Calculated properties

CsFeMoO5 (Cmc2_1, no. 36) by r²SCAN => formation energy from the elements -2.0 eV atom⁻¹
AcAlO3 (Pm-3m, no. 221) by r²SCAN => net magnetic moment μ 0.0 μB per atom
In2SnO4 (Pbca) by r2SCAN+rVV10 => formation energy from the elements -1.7 eV atom⁻¹
FeCoAl2(101) surface (P4/mmm, no. 123) by r²SCAN => surface energy γ 2.5 J/m²
carbon monoxide (CO) (Pnma, no. 62) by HSE => calculated bandgap 7.3 eV
HfFe11Co4Be32 (F-43m, no. 216) by r²SCAN => incompressibility 151 GPa
Cu3VO6 (P-1, no. 2) by HSE => calculated bandgap 2.3 eV
Cu10W8O29 (Fmm2, no. 42) by HSE => calculated smallest direct band-gap energy Eg,dir 1.01 eV, calculated band gap with SOC 0.95 eV, crystal density 6.71 g/cm^3, energy above the lowest-energy combination of other phases 19 meV per atom
Fe4Ge3 (C2/m) by r²SCAN => formation energy from the elements 0.1 eV atom⁻¹
ZrMnSn (P4/nmm, no. 129) by r²SCAN => net magnetic moment μ 1.2 μB per atom
Cs2BeCl4 (Pnma, no. 62) by r2SCAN0 => calculated smallest direct band-gap energy Eg,dir 8.02 eV, calculated band gap with SOC 8.00 eV, crystal density 3.19 g/cm^3, energy above the lowest-energy combination of other phases -28 meV per atom
K10MgSc8GeS20 (P2, no. 3) by GW (G0W0 from r2SCAN) => calculated bandgap 2.4 eV
CoIr2S5 (P-1, no. 2) by r2SCAN+rVV10 => net magnetic moment μ 0.1 μB per atom
Sc4PtGa3 (Amm2), (104) surface by r²SCAN => surface energy γ 1.4 J/m²
Ni3P4 (Pmn2_1, no. 31), nonmagnetic calculation by r2SCAN+rVV10 => formation energy from the elements -0.4 eV atom⁻¹
lithium phosphate (Li3PO4) (I-42m, no. 121), (110) slab by r²SCAN => surface energy γ 1.1 J/m²
Ag2FeO4 (Fddd, no. 70) by HSE => calculated bandgap 0.4 eV
Cu4Mn3FeIn8O20 (Pmm2, no. 25) by r²SCAN => largest atom-resolved magnetic moment 3.66 μ_B, net magnetization 0.00 T, ferromagnetic stabilization energy relative to the lowest competing magnetic order -189 meV per magnetic atom
Ba3FeWN5 (Pnma, no. 62) by r²SCAN => formation energy from the elements -0.8 eV atom⁻¹
RuV2O7 (C2/c) by r2SCAN+rVV10 => largest atom-resolved magnetic moment 0.61 μ_B, net magnetization 0.00 T, ferromagnetic stabilization energy relative to the lowest competing magnetic order -63 meV per magnetic atom
VCuSi (Pnma) by r²SCAN => crystal density 6.09 g/cm^3, crystal binding energy relative to isolated atoms 4.69 eV atom⁻¹
Hg2GeSiAs4 (I-4) by G0W0 from HSE06 with spin-orbit coupling => E_inv (G0W0, negative for inverted bands) -0.01 eV, classification margin from one-shot GW 0.01 eV, lasting inversion energy E_inv at the G_0W_0 level -0.01 eV
Be4ZrN4(211) surface (I4/m, no. 87) by r²SCAN => surface energy γ 1.5 J/m²
TiP3N6 (P2_1, no. 4) by r2SCAN+rVV10 => formation energy from the elements -0.7 eV atom⁻¹